First-principles data

crystal  case  functional  remark  result
reaction cyclo[C(C(C)(CH2))CHCHC(CO)CHCH]* → cyclo[C(CC)CHCHC(CO)CHCH]* + CH2* on Ru(10-11)  -  RPBE//rev-vdW-DF2  not checked against measurements  reaction energy for separately adsorbed reactants and products 0.11 eV
breakdown of CCCC already adsorbed on molybdenum (321) into CCC* and adsorbed C  -  rev-vdW-DF2  not checked against measurements  reaction energy for separately adsorbed reactants and products -0.28 eV
amorphous SiO2 surface with an OH density of 4.1 nm⁻²  reaction [CHO2]* + HfCl4 → Cl* + [CHO2]HfCl3 at a full inhibitor layer of HCOOH (bound by HCOOH + OH* → CHO2* + H2O; 4.1 per nm²), less one molecule per cell,, 1.45 nm² periodic slab model  ωB97M-V//r2SCAN+rVV10  not checked against measurements; one patch of a glass that a learned potential made; the slab has a lower form  E(adsorbed products) − E(separated reactants) -1.10 eV; ΔE_rxn (separated reactants → separated products) 0.14 eV